Calculated properties

Calculations on LuAgS2 [I41md] with r²SCAN+rVV10 yield a volumetric mass density of 6.97 g/cm3, a decomposition energy ΔEd (compound minus competing phases) of 17 meV atom⁻¹ and a cohesion energy of 4.98 eV atom⁻¹.
With r2SCAN meta-GGA, we obtain for In5TlS8 [Cm] a volumetric mass density of 5.10 g/cm3, a decomposition energy ΔEd (compound minus competing phases) of 6 meV atom⁻¹ and a cohesion energy of 3.44 eV atom⁻¹.
With r2SCAN meta-GGA, we obtain for InCd4Cu3Pd2 [P4/mmm] a formation energy per atom of -0.18 eV atom⁻¹.
With r²SCAN+rVV10, we obtain for Cs2H2S [P4mm] a formation energy per atom of -0.67 eV atom⁻¹.
With HSE06 hybrid DFT, we obtain for lutetium oxychloride (LuOCl) [R-3m] a calculated Eg^dir of 6.36 eV.
With r2SCAN meta-GGA, we obtain for Bi2LiNaTe4 [R-3m] a formation energy per atom of -0.63 eV atom⁻¹.
Calculations on PbMgLi2 [F-43m] with r2SCAN meta-GGA yield a magnetic moment of 0.00 Bohr magnetons per atom.
With r2SCAN meta-GGA, we obtain for half-Heusler SnAuY [F-43m] a mh* along the heaviest direction of 0.35 m0, a hole density-of-states effective mass of 1.22 m0, a splitting between the top two valence bands at the VBM of 0.00 eV, a minimum energy spacing between the highest and second-highest valence bands near the band edge of 0.00 eV and a conduction-band complexity factor of 6.7.
Calculations on GaNi6Te2 [I4mm] with anisotropic Eliashberg theory in PBEsol yield an anisotropic Eliashberg Tc of 0.0 K.
Calculations on YScB4 [Pmmm] with isotropic Eliashberg theory in PBEsol yield a Tc (isotropic Migdal–Eliashberg) of 0.3 K.
Calculations on GaAg2BSe4 [I-4] with r²SCAN+rVV10 yield a magnetic moment of 0.00 Bohr magnetons per atom.
Calculations on TlSc2CaC [P4/mmm] with r2SCAN meta-GGA yield an atomic volume of 20.8 Å³/atom.
Calculations on Sr3Pd2 [P4/mbm] with r2SCAN meta-GGA yield a magnetic moment of 0.00 Bohr magnetons per atom.
Calculations on InAlTe3 [R3m] with r²SCAN+rVV10 yield an atomic volume of 32.4 Å³/atom.
With r²SCAN, for the best-conducting or the mean polarisation, we obtain for PbPd2Mg9 [P4/mmm] a lowest plasmon energy (best-conducting or mean polarization) of 11.62 eV.
Calculations on TiLuN2 [R-3m] with r2SCAN meta-GGA yield a formation energy per atom of -1.93 eV atom⁻¹.
Calculations on Al2Zr3C4 [R-3m] with DFT (PBE) yield a volumetric mass density of 5.55 g/cm3, a decomposition energy ΔEd (compound minus competing phases) of 58 meV atom⁻¹, a cohesion energy of 6.90 eV atom⁻¹ and a total DOS at the Fermi energy of 0.18 per eV per atom.
Calculations on HgLiB3O6 [P2_1/c] with HSE06 hybrid DFT yield a static dielectric constant ε0 of 4.8.
Calculations on NiPdSb2 [P-3m1] with r²SCAN+rVV10 yield a magnetic moment of 0.00 Bohr magnetons per atom.
Calculations on NaMgBO3 [C2/c] with DFT (PBEsol) yield a high-frequency relative permittivity of 2.77, a frequency of the softest optical mode at the Brillouin-zone center of 63 cm⁻¹, a highest optical phonon frequency for q → 0 including the nonanalytic term of 1389 cm⁻¹ and a dielectric factor 1/ε∞ − 1/ε0 in the Fröhlich coupling of 0.243.
With r²SCAN, for the best-conducting or the mean polarisation, we obtain for klockmannite CuSe [P63/mmc] a lowest plasmon energy (best-conducting or mean polarization) of 1.60 eV.
Calculations on Bi2Br3Cl3 [P-3] with r²SCAN+rVV10 yield a maximum zone-center phonon frequency without the nonanalytic correction of 277 cm⁻¹, a position of the strongest Raman peak between 120 and 400 cm⁻¹ of 184 cm⁻¹, a Raman efficiency of the most intense line between 120 and 400 cm⁻¹ of 2240.2 10⁻⁹ per cm and steradian, a total Raman efficiency S_tot in the 120–400 cm⁻¹ window without LO lines of 4747.4 10⁻⁹ per cm and steradian and an integrated intensity of the strongest Raman peak between 120 and 400 cm⁻¹ relative to the whole spectrum of 35 %.
Calculations on lithium tetrachlorogallate (LiGaCl4) [I-4] with r2SCAN meta-GGA yield a high-frequency relative permittivity of 2.63.
Calculations on PdBaAs2 [Cmcm] with r2SCAN meta-GGA yield a solar-weighted absorptance of a planar surface of 46 %, a plasmonic figure of merit −ε′/ε″ at 633 nm of 0.19, a reflectivity R(λ = 633 nm) of 53 %, a visible light transmittance of a film 10 nm thick of 46 %, a variation of reflectance R with polarisation at 633 nm of 26 points and a mean interband contribution to Im ε between 800 and 2500 nm of 24.3.